Calculated properties

one B atom on free-standing monolayer 1H-MoS2 with O in place of one S of the upper face; RPBE-D3(0) on r2SCAN+rVV10 geometries (remark: r2SCAN+rVV10 missed the one such barrier measured; bonds of the sheet break open; partly strain, at r2SCAN+rVV10's lattice constant); energy at the permeation saddle point (free-atom limit taken as zero): -1.48 eV; saddle-point energy for passage through the sheet, relative to the pristine-sheet adatom: 1.28 eV
amorphous Ga2O3 (a-Ga2O3), O atom (bonded to 3 Ga; 2.79 Å from the defect) at interstitial H (charge +1; as a hydroxyl; nearest metals Ga at 2.3 Å, Ga at 2.3 Å, Ga at 2.5 Å, Ga at 2.5 Å and Ga at 3.1 Å); r²SCAN (remark: such values missed their lab check; a learned potential made the glass); C_Q(¹⁷O): 5.95 MHz; quadrupolar asymmetry parameter η_Q: 0.56
amorphous LaAlO3, one He atom, at one cell's bottleneck, in a ring of 2 Al, 2 La and 4 O atoms, centred 1.2 Å from the nearest atom of the undisturbed glass, closest contact He to O 2.18 Å; r2SCAN on r2SCAN+rVV10 geometries (remark: not checked against measurements; a learned potential made the glass; bonds of the glass change); E_TS − E_gas for permeation (TS: highest point of the easiest path through the glass, gas: free-gas reference state): 1.26 eV; energy barrier for diffusion along the easiest path through the glass (highest point minus lowest-energy site): 0.99 eV
amorphous In-Ga-Zn oxide (In:Ga:Zn = 3:2:1), O atom (bonded to 3 In and 1 Zn at 2.06 to 2.27 Å), defect-free, quenched sample 5; HSE06 on r2SCAN geometries (remark: such values missed their lab check; a learned potential made the glass); C_Q(¹⁷O): 3.29 MHz
an extra Zn atom in amorphous Ru80P20, relaxed from the largest voids, mean over sites; RPBE on r2SCAN geometries (remark: not checked against measurements; a learned potential made the glass); dissolution energy relative to bulk Zn: 0.55 eV
zinc-blende ZnSe, C dopant on a Se site (C(Se)), defect charge of -2; HSE; on-site IFC of C (isotropic): 16.4 eV/Å²
c-silicon, defect pair of interstitial Cl and a Sb substitutional (Cl(i)–Sb(Si)), energetically preferred configuration in each charge state; DD-r2SCAN; relaxation volume in charge state 0: 29.5 Å3; lowest (most negative or least positive) strain derivative of the formation energy among defect orientations, (001) biaxial tension, q = 0: -245 meV/%; upper bound over defect orientations of the formation energy change per unit tensile biaxial strain in the (001) plane, defect charge 0: -211 meV/%; minimum ∂E_form/∂ε over orientations, uniaxial tension along [110] with lateral relaxation, charge state 0: -187 meV/%; dE_f/dε for uniaxial stress ∥ [110] (ε > 0 in tension, q = 0, max. over orientations): -41 meV/%
TiCl4 on Al-terminated γ-TiAl(110) with 19.0 Ti nm⁻² preadsorbed, slab cell with a surface area of 1.37 nm²; rev-vdW-DF2 (remark: the surface itself rearranges; the layer rearranges into a lower form than its reference; an adsorbed state may be short-lived; it may split as it lands); adsorbate-induced work function change: 0.13 eV; maximum harmonic vibrational wavenumber of the adsorbate: 263 cm^-1
gaseous Mo(Me-amd), name: (N,N'-dimethylacetamidinato)molybdenum; G0W0@ωB97X-D3(BJ)//ωB97X-D3(BJ) (remark: not checked against measurements); binding energy of occupied level 25, counted from the highest, with levels of like energy grouped: 26.4 eV; binding energy of occupied level 26, counted from the highest, with levels of like energy grouped: 28.8 eV
interstitial H in a non-crystalline In-Al-Zn mixed oxide (In:Al:Zn = 3:1:2 by moles of metal), S6 (154-atom structural model); HSE06 (relaxed in HSE06) + transition-state theory with r2SCAN prefactors (remark: a learned potential made the glass; the activation energy is too high, to judge by measurements on In-Ga-Zn oxides); log10(D [cm²/s]) (q = +1, T = 100 °C): -15.5; log10(D [cm²/s]) (q = +1, T = 200 °C): -12.7; log10(D [cm²/s]) (q = +1, T = 300 °C): -10.8; log10(D [cm²/s]) (q = +1, T = 400 °C): -9.5
AbC CbA-stacked ZrSSe/ZrS2 heterobilayer with ZrSSe on top, ordered S-Zr-Se from the bottom, stacking written from the bottom layer up, anion sites capitalized, lattice mismatch fully accommodated by strain; optB86b-vdW (remark: not checked against measurements); potential step ΔV (upper minus lower vacuum): -16.0 mV
HfSiO4 (I41/amd), Mn on Hf's site, charge +1, spin 2, about Cs symmetry, nucleus: Si with 4 O at 1.57 to 1.66 Å, 3.52 Å from the atom with the most spin; PBEsol on HSE06 geometries (remark: the ground state is unsure; the isotropic part lacks core polarization); A_iso(²⁹Si): 6.26 MHz; silicon-29 dipolar hyperfine coupling constant (A∥ − A_iso)/2: -0.27 MHz
dimerized Si0.5Ge0.5(100)-(2×1) with all dimer atoms singly capped by hydrogen, etch step (*Ge)(*Si)(*SiH)Ge(OH) + H2O(g) + H2O(g) → (*Si)(*SiH)Ge(OH)2 + *GeH + H2O(g) (H2O breaking the Ge-Ge back bond, with a second H2O as the proton's relay), reacting Ge with initial Ge–O 1.81 Å, Ge–Si 2.40 and 2.47 Å and Ge–Ge 2.45 Å, 2.45 Å bond cleaved, 1.22 nm² supercell; r2SCAN+rVV10 (remark: its k-points omit Γ, so the gap may be too wide; one random arrangement of the alloy); E_LUMO − E_vac of the slab (after the step, any gaseous product desorbed): -3.43 eV
Si–Si bond cleavage in the silicon cluster model Si(OH)3-Si(OH)3 by HF in water, explicit solvation by 3 further H2O, 1 mol dm⁻³ etchant, by an associative mechanism; r2SCAN-D4/SMD//B3LYP-D4 (remark: this method missed its lab check); free energy of the product complex with respect to the isolated reactants at 25 °C: -137.3 kJ mol⁻¹
wurtzite ZnS with 41.7% Ca on the cation sublattice, zero stress, single Zn28Ca20S48 SQS, monodomain state; HSE (remark: not checked against measurements); piezoelectric strain coefficient d33,f of a laterally clamped film, along c: 22.67 pm/V
amorphous In-Ga-Zn-O (In:Ga:Zn = 2:1:3), O atom (bonded to 2 In and 2 Zn; 3.15 Å from the defect) at an O vacancy (charge +2; the missing O was bonded to 1 Ga and 3 Zn; nearest metals Zn at 2.3 Å, Zn at 2.4 Å, Zn at 2.6 Å, Ga at 3.0 Å and Zn at 3.4 Å); LAK on r2SCAN geometries (remark: such values missed their lab check; a learned potential made the glass); C_Q(¹⁷O): 3.83 MHz
amorphous In-Ga-Zn-O (In:Ga:Zn = 1:4:1), Ga atom (neighbours O at 1.87, 1.88 and 1.90 Å; H at 1.55 Å; nearest metal Zn at 2.83 Å; 1.55 Å from the defect) at an O vacancy holding two H (charge 0; as two H on metals; the missing O was bonded to 3 Ga; nearest metals Ga at 2.1 Å, Ga at 2.3 Å, Ga at 2.9 Å, Zn at 3.0 Å and Ga at 3.2 Å); r²SCAN (remark: such values missed their lab check; a learned potential made the glass; includes a lasting rearrangement of the glass); nuclear quadrupole coupling constant C_Q of ⁷¹Ga: -25.9 MHz; quadrupolar asymmetry parameter η_Q: 0.48
non-crystalline ZrO2, one triplet O2 molecule, at one cell's bottleneck, in a ring of 5 Zr and 5 O atoms, centred 1.09 Å from the nearest atom of the undisturbed glass, closest contact O to O 2.15 Å; r2SCAN+rVV10 (remark: not checked against measurements; a learned potential made the glass; bonds of the glass change; the search can miss sites where the gas takes an electron or reacts; for the intact gas, which may also react with the glass; the gas is partly an ion, which semilocal DFT favours; some of the gas's spin passes to the glass; one of the path's saddles is unconfirmed, so the barrier may be too low; a lower path may be missing); E_TS − E_gas for permeation (TS: highest point of the easiest path through the glass, gas: free-gas reference state): 5.07 eV; energy barrier for diffusion along the easiest path through the glass (highest point minus lowest-energy site): 4.48 eV; ΔZPE (permeation barrier): 0.05 eV
clean (10-10)-oriented GaN surface, reaction PH3(g) → PH2* + H* (dissociative adsorption; PH2 goes to the Ga atom and H to the N atom) at two top atoms that face each other across a trough (bare Ga and bare N), in-plane supercell area 1.32 nm²; RPBE//r2SCAN+rVV10 (remark: r2SCAN+rVV10 missed its lab check on barriers); activation energy from the adsorbed state: 0.26 eV; relative energy of the transition state (zero = separated reactants): -0.16 eV; E_a,rev: 1.12 eV
a-InGaO (In:Ga = 1:5), O atom (bonded to 3 Ga; 3.50 Å from the defect) at an O vacancy (charge +2; the missing O was bonded to 2 In and 2 Ga; nearest metals Ga at 1.7 Å, Ga at 2.2 Å, In at 2.5 Å, In at 2.9 Å and Ga at 3.1 Å); r²SCAN (remark: such values missed their lab check; a learned potential made the glass; includes a lasting rearrangement of the glass); C_Q(¹⁷O): 4.68 MHz; quadrupolar asymmetry parameter η_Q: 0.80
rhombohedral bismuth telluride, interstitial Co (Co(i)); HSE (remark: a lower state may be missing; spin-orbit coupling matters here, and is left out; less sure for a partly filled d or f shell; this method missed its lab check); (2+/+) double donor level above the valence band: 0.44 eV; (2+/+) double donor level below the conduction band: 0.42 eV
surface reaction CH3NCH* → CH3N* + CH* on θ-phase CuAl2(101) (Al/Cu termination); harmonic transition-state theory on rev-vdW-DF2 (remark: this method missed its lab check on barriers; a lower path, on which other bonds change too, may exist); decadic logarithm of the forward rate coefficient in s⁻¹ at 200 °C: -3.8; decadic logarithm of the forward rate coefficient in s⁻¹ at 300 °C: -0.9; decadic logarithm of the forward rate coefficient in s⁻¹ at 400 °C: 1.2
diffusion of the pair of substitutional S and a vacancy on Al sites along the coincidence interface of Al3Sc(111) with Ti(0001), 1:4 coincidence cell, rotation angle 0°, Ti strained by -1.6% and -1.6%; GGA-PBEsol (remark: the same calculation in r2SCAN missed its lab check; an idealized interface); segregation energy referenced to the identical defect in bulk Al3Sc (negative values favor segregation): -0.84 eV
porous organosilicate glass (SiCOH) with a CH3:Si ratio of 2:3 (Si27C18O45H54 model), reaction Si-O + H2S → Si-SH + H-O of one molecule with one Si-O bond, at a typical Si–O–Si linkage of 141°, breaking bond 1.62 Å, target Si bonded to 3 O and 1 C, leaving O to 2 Si; r2SCAN on r2SCAN+rVV10 geometries (remark: not checked against measurements; the glass is a bond-switching model); energy of the pre-reaction complex relative to the gas-phase molecule and the bare glass: -0.15 eV